Calculations on the (101) surface of Mg2Sc2Zr in I4/mmm (9.5 Å film) with PBEsol yield a density of states within about 0.2 eV of the Fermi energy of 0.989 states/eV per atom.
With r²SCAN+D3(BJ)-ATM, we obtain for Hf3ZnO in Cmcm, no. 63 a density of states within about 0.2 eV of the Fermi energy of 0.514 states/eV per atom.
Calculations on HfZrCN in P3m1, no. 156 with AM05 yield a density of states within about 0.2 eV of the Fermi energy of 0.234 states/eV per atom.
With MS-B86bl, we obtain for Nb5Mo4Al in P4/mmm, no. 123 a density of states within about 0.2 eV of the Fermi energy of 0.554 states/eV per atom.
Calculations on a CaPdAlSi2(100) slab in I-4m2, no. 119 (film 6.1 angstroms in thickness) with r²SCAN (remark: doubtful) yield a density of states within about 0.2 eV of the Fermi energy of 0.444 states/eV per atom.
With r²SCAN+SOC, we obtain for a ZrPtGe(001) slab in Pnma, no. 62 (film 3.8 angstroms in thickness) a density of states within about 0.2 eV of the Fermi energy of 0.857 states/eV per atom.
Calculations on Sc5PdNi4 in P4/mmm, no. 123 with r²SCAN yield a density of states within about 0.2 eV of the Fermi energy of 0.644 states/eV per atom.
With r²SCAN+SOC, we obtain for a Nb5Ge(010) slab in Cmmm, no. 65 (film 6.8 angstroms in thickness) a density of states within about 0.2 eV of the Fermi energy of 1.126 states/eV per atom.
With PBEsol, we obtain for a PdNi4Cu4(001) slab in I4/mmm, no. 139 (film 3.5 angstroms in thickness) (remark: doubtful) a density of states within about 0.2 eV of the Fermi energy of 1.074 states/eV per atom and a spin polarization near E_F of -57.27 %.
With WC, we obtain for a Sc3Ru2Ni(110) slab in P4/mmm, no. 123 (film 4.5 angstroms in thickness) a density of states within about 0.2 eV of the Fermi energy of 0.802 states/eV per atom.
Calculations on an Au2Cu3(101) slab in I4/mmm, no. 139 (film 9.0 angstroms in thickness) with PBEsol yield a density of states within about 0.2 eV of the Fermi energy of 0.296 states/eV per atom.
Calculations on YScInAl in F-43m, no. 216 with r²SCAN+SOC yield a density of states within about 0.2 eV of the Fermi energy of 0.429 states/eV per atom.
Calculations on an IrPt2(10-10) slab in P-3m1, no. 164 (film 16.7 angstroms in thickness) with LDA yield a density of states within about 0.2 eV of the Fermi energy of 1.481 states/eV per atom.
With PBEsol, we obtain for a Ti4O5(001) slab in I4/m, no. 87 (film 6.2 angstroms in thickness) a density of states within about 0.2 eV of the Fermi energy of 0.482 states/eV per atom.
With r²SCAN, we obtain for a (010)-oriented film of Sr4RhAg (≈14-Å-thick layer with the outermost Sr substituted by Ba, indices in the ordered crystal's lattice basis) a density of states within about 0.2 eV of the Fermi energy of 0.692 states/eV per atom.
Calculations on the (110) surface of CaNiGa2 in Cmcm (3.7 Å film) with HSE06 (remark: doubtful) yield a density of states within about 0.2 eV of the Fermi energy of 0.451 states/eV per atom.
Calculations on the (001) surface of Ta2Ru in I4/mmm (19.3 Å film) with vdW-DF2 yield a density of states within about 0.2 eV of the Fermi energy of 1.119 states/eV per atom.
With r²SCAN+D3(BJ), we obtain for a V2MoSi(110) slab in Ama2, no. 40 (film 9.6 angstroms in thickness) a density of states within about 0.2 eV of the Fermi energy of 0.870 states/eV per atom.
With LDA, we obtain for HfRuSb in F-43m a density of states within about 0.2 eV of the Fermi energy of 1.251 states/eV per atom and a ⟨v_F⟩ of 2.935 10⁵ m/s.
Calculations on a TaNi4P2(001) slab in P42/mnm, no. 136 (film 3.5 angstroms in thickness) with r²SCAN yield a density of states within about 0.2 eV of the Fermi energy of 0.794 states/eV per atom.
With PBEsol, we obtain for an Y3CBi(100) slab in P4/mbm, no. 127 (film 10.3 angstroms in thickness) a density of states within about 0.2 eV of the Fermi energy of 0.857 states/eV per atom.
Calculations on a Zr2TiAu(110) slab in P4/mmm, no. 123 (film 4.4 angstroms in thickness) with vdW-DF yield a density of states within about 0.2 eV of the Fermi energy of 1.508 states/eV per atom.
With r²SCAN, we obtain for an Y2Pd2In(100) slab in P4/mbm, no. 127 (film 3.8 angstroms in thickness) a density of states within about 0.2 eV of the Fermi energy of 0.691 states/eV per atom.
Calculations on the (110) surface of MnNi3Ga in C2/c (7.8 Å film) with LDA yield a density of states within about 0.2 eV of the Fermi energy of 0.848 states/eV per atom, a spin polarization near E_F of -14.42 % and a highest spin magnetic moment among all atomic sites of 3.837 μB.
With PBEsol, we obtain for ErZn2 in Imma a density of states within about 0.2 eV of the Fermi energy of 2.823 states/eV per atom, a spin polarization near E_F of -76.52 % and a highest spin magnetic moment among all atomic sites of 2.472 μB.
With HSE06, we obtain for Pd2In in C2/m, no. 12 a density of states within about 0.2 eV of the Fermi energy of 0.227 states/eV per atom.
With r²SCAN, we obtain for a SrRh2Sn2(101) slab in I4/mmm, no. 139 (film 4.1 angstroms in thickness) (remark: doubtful) a density of states within about 0.2 eV of the Fermi energy of 0.714 states/eV per atom.
With HSE06, we obtain for the (110) surface of RuPt5 in P4/mmm (7.7 Å film) a density of states within about 0.2 eV of the Fermi energy of 0.899 states/eV per atom.
With HSE06, we obtain for a CoPtGe4(11-20) slab in R-3m, no. 166 (film 4.1 angstroms in thickness) a density of states within about 0.2 eV of the Fermi energy of 0.346 states/eV per atom.
With HSE06, we obtain for a Hf2Ni2Ga(101) slab in P4/mbm, no. 127 (film 11.8 angstroms in thickness) a density of states within about 0.2 eV of the Fermi energy of 0.487 states/eV per atom.
With r²SCAN, we obtain for the (010) surface of HfPt3Pd4 in Immm (8.0 Å film) a density of states within about 0.2 eV of the Fermi energy of 0.848 states/eV per atom.
Calculations on a Hf2AsP(11-20) slab in R3m, no. 160 (film 9.1 angstroms in thickness) with r²SCAN yield a density of states within about 0.2 eV of the Fermi energy of 0.411 states/eV per atom.